DFT results

## tetragonal bismuthyl iodide (#129)
r2SCAN meta-GGA results
mean electron mass: 0.32 electron masses